CHGNet 0.3.0 (machine-learned potential) predicts that YPt2Ge2 [P4/nmm, No. 129] has a lowest zone-center optical phonon frequency (negative if imaginary) of 16.54 cm⁻¹.
DFT (r2SCAN) gives MnCo2Al [Fm-3m] a mean atomic volume of 11.3 Å³/atom.